First-principles data

We ran r2SCAN on trigonal ScAl₃Ga₂N₆ in P3m1 and found that its lowest zone-center optical phonon frequency (negative if imaginary) is 75.93 cm⁻¹.

We ran PBEsol on orthorhombic TiWSi₂ in Pmn2₁ and found that its lowest zone-center optical phonon frequency (negative if imaginary) is 127.7 cm⁻¹, its dimensionless electron–phonon coupling λ_el-ph is 0.341 and its mean free path of electrons at 300 K is 4.541 nm.

When orthorhombic Y₃GaSe₂ in Immm ((001) plane strained biaxially by -1%) is calculated with PBEsol, the lowest zone-center optical phonon frequency (negative if imaginary) is 88.90 cm⁻¹.

When rhombohedral Pd₃Se₂ in R32 (at 7.5 GPa) is calculated with r2SCAN, the lowest zone-center optical phonon frequency (negative if imaginary) is 127.4 cm⁻¹.

We ran GAM on CuAlS2 in P63/mmc (-1.2% uniaxial strain along [11-20]) and found that its lowest zone-center optical phonon frequency (negative if imaginary) is 25.37 cm⁻¹, its average electronic part of the relative permittivity is 6.145 and its long-wavelength refractive index n_∞ averaged over polarisation directions is 2.479. In experiments on unstrained CuAlS2 (chalcopyrite, I-42d), the refractive index is 2.4.

We ran MACE-MPA-0 (machine-learned potential) on orthorhombic HfTiNb₆ in Cmmm and found that its lowest zone-center optical phonon frequency (negative if imaginary) is 66.35 cm⁻¹.

We ran PBEsol on rhombohedral PdCo₂Sn₄ in R3̄m and found that its lowest zone-center optical phonon frequency (negative if imaginary) is 93.01 cm⁻¹.

When InCrO2 in R-3m (+0.5% biaxial strain in the (11-20) plane) is calculated with MACE-MPA-0 (machine-learned potential), the lowest zone-center optical phonon frequency (negative if imaginary) is -39.56 cm⁻¹.